the step in which adsorbed CH3NC(CH3)NC and adsorbed O react to give adsorbed CH2NC(CH3)NC and adsorbed OH on Ru(10-15) was studied in harmonic transition-state theory on optB88-vdW//rev-vdW-DF2 (remark: the same calculation in rev-vdW-DF2 missed its lab check on barriers), where its log10 k_fwd (s⁻¹ per site, unit coverages) at 200 °C equals -2.4, its log10 k_fwd (s⁻¹ per site, unit coverages) at 300 °C equals 0.2, its log10 k_fwd (s⁻¹ per site, unit coverages) at 400 °C equals 2.1 and its log10(k_rev/s⁻¹) at 300 °C, per site at unit coverages equals 0.4. the bond scission of adsorbed HN(CH3)2 that gives N(CH3)2* and H* on molybdenum (111) was studied in harmonic transition-state theory on rev-vdW-DF2 (remark: this method missed its lab check on barriers), where its log10 of the forward rate constant in s⁻¹ at 200 °C equals 7.1, its log10 of the forward rate constant in s⁻¹ at 300 °C equals 8.1, its log10 of the forward rate constant in s⁻¹ at 400 °C equals 8.9, its log10(k_rev/s⁻¹) at 300 °C, per site at unit coverages equals 1.6 and its reactive sticking coefficient at 300 °C (log10) equals 0.0. the reaction Ir(MeCp)(chd)* → Ir(cyclo[CH2CHCHCHCHCH])(MeCp)* + H* on Ir(111) precovered with 5.6 NH per nm² (1.61 nm² cell, chd: 1,3-cyclohexadiene) was studied in harmonic transition-state theory on r²SCAN+rVV10//rev-vdW-DF2 (remark: the same calculation in rev-vdW-DF2 missed its lab check on clean surfaces' barriers; the layer has a lower arrangement that the search missed; the search may have missed a lower arrangement of the layer; may be too fast, as any rise to the separated fragments isn't counted), where its log10 of the forward rate constant in s⁻¹ at 200 °C equals 2.2, its log10 of the forward rate constant in s⁻¹ at 300 °C equals 4.0, its log10 of the forward rate constant in s⁻¹ at 400 °C equals 5.2 and its log10(reaction probability per collision from the gas) at 300 °C, site blocking by the layer ignored equals -3.8. Ta(HCl)(NH)Cl3* → Ta(NH)Cl3* + HCl* on the N-terminated ε-TaN(10-11) surface was studied in harmonic transition-state theory on optB88-vdW//rev-vdW-DF2 (remark: the same calculation in rev-vdW-DF2 missed its lab check on barriers; a reactant or product has no intact minimum), where its log10 of the forward rate constant in s⁻¹ at 200 °C equals 12.5, its log10 of the forward rate constant in s⁻¹ at 300 °C equals 12.6 and its log10 of the forward rate constant in s⁻¹ at 400 °C equals 12.7. Within harmonic transition-state theory on RPBE//rev-vdW-DF2, H atom transfer from adsorbed CH3CCH2 to the Al-terminated θ-CuAl2(001) surface, leaving CH2CCH2* is found to have a log10 of the forward rate constant in s⁻¹ at 200 °C of -2.5, a log10 of the forward rate constant in s⁻¹ at 300 °C of 0.2, a log10 of the forward rate constant in s⁻¹ at 400 °C of 2.1 and a log10(k_rev/s⁻¹) at 300 °C, per site at unit coverages of 3.9. the bond scission of adsorbed CH3O that gives CH3* and O* on rhodium (111) was studied in harmonic transition-state theory on r²SCAN+rVV10//rev-vdW-DF2 (remark: the same calculation in rev-vdW-DF2 missed its lab check on barriers; the slab's lower magnetic state isn't used), where its log10 of the forward rate constant in s⁻¹ at 200 °C equals -1.4, its log10 of the forward rate constant in s⁻¹ at 300 °C equals 1.1, its log10 of the forward rate constant in s⁻¹ at 400 °C equals 2.9 and its log10(k_rev/s⁻¹) at 300 °C, per site at unit coverages equals -3.3. Within harmonic transition-state theory on RPBE//rev-vdW-DF2, the reaction cyclo[CH2CH2CH2CH2CH]* → cyclo[CH2CH2CH2CHCH]* + H* on Si-terminated hexagonal MoSi2(10-11) is found to have a log10 of the forward rate constant in s⁻¹ at 200 °C of -3.1, a log10 of the forward rate constant in s⁻¹ at 300 °C of -0.4, a log10 of the forward rate constant in s⁻¹ at 400 °C of 1.5 and a log10(k_rev/s⁻¹) at 300 °C, per site at unit coverages of -1.6. Within harmonic transition-state theory on r²SCAN+rVV10//rev-vdW-DF2, AlH3F_ads + WOF3_ads → WHOF3_ads + AlH2F_ads over W(110) (remark: the same calculation in rev-vdW-DF2 missed its lab check on barriers; the saddle is only one stage's, and another may be higher; DFT didn't follow the whole path) is found to have a log10 k_fwd (s⁻¹ per site, unit coverages) at 200 °C of -0.9, a log10 k_fwd (s⁻¹ per site, unit coverages) at 300 °C of 1.5, a log10 k_fwd (s⁻¹ per site, unit coverages) at 400 °C of 3.3 and a log10(k_rev/s⁻¹) at 300 °C, per site at unit coverages of 7.5. Within harmonic transition-state theory on RPBE//rev-vdW-DF2, the surface reaction Al(acac)I2(ads) → AlI2(ads) + acac(ads) on IrAl(110) with Al/Ir termination (acac: acetylacetonate) (remark: the barrier may be far too high, as the path may not begin at the reactant's lowest pose; DFT didn't follow the whole path) is found to have a log10 of the forward rate constant in s⁻¹ at 200 °C of 2.6, a log10 of the forward rate constant in s⁻¹ at 300 °C of 4.4, a log10 of the forward rate constant in s⁻¹ at 400 °C of 5.7, a log10(k_rev/s⁻¹) at 300 °C, per site at unit coverages of 6.8 and a reactive sticking coefficient at 300 °C (log10) of -16.4. the reaction SiCH3* + H* → CH4* + Si* on Si-terminated PtSi(011) (axes b < a < c) was studied in harmonic transition-state theory on r²SCAN+rVV10//rev-vdW-DF2 (remark: the same calculation in rev-vdW-DF2 missed its lab check on barriers), where its log10 k_fwd (s⁻¹ per site, unit coverages) at 200 °C equals -8.8, its log10 k_fwd (s⁻¹ per site, unit coverages) at 300 °C equals -5.0, its log10 k_fwd (s⁻¹ per site, unit coverages) at 400 °C equals -2.4 and its log10(k_rev/s⁻¹) at 300 °C, per site at unit coverages equals 0.4.